At the r²SCAN+rVV10 level, the reaction SiMe2Cl2 → SiMe2Cl* + Cl* (SiMe2Cl2 = dichlorodimethylsilane) on clean TiN(100) surface (1.16 nm² cell) shows a partial charge of the reacting Ti atom at the transition state from Bader analysis of 1.87 e, a partial charge of the reacting Si atom at the transition state from Bader analysis of 2.96 e and a partial charge of the reacting Cl atom at the transition state from Bader analysis of -0.76 e.
At the r²SCAN+rVV10 level, the reaction C6H11O* + H* → C6H12O at a full inhibitor layer of 3-hexyne (bound by hexyne + H* → C6H11*; 2.7 per nm²) on a-TiO₂ with a surface OH coverage of 4.1 per nm² (1.46 nm² cell) (remark: one patch of a glass that a learned potential made) shows a partial charge of the reacting Ti atom at the transition state from Bader analysis of 2.30 e and a partial charge of the reacting H atom at the transition state from Bader analysis of 0.65 e.